Calculated properties

compound	case	theory	remark	result
dissociative electron ionisation of an isolated InF(NH$_{2}$)$_{2}$ molecule into In(NH$_{2}$)$_{2}$⁺, atomic fluorine and 2 outgoing electrons	-	PBE0-D3(BJ)//ωB97X-D3(BJ)	not checked against measurements	E$_{th}$ (thermochemical, 0 K) 11.38 eV
gaseous ReF4	name: rhenium tetrafluoride	r2SCAN-D4//ωB97X-D3(BJ)	not checked against measurements	first vertical ionization energy 10.49 eV; IE_ad 9.56 eV; vertical first electron affinity 2.73 eV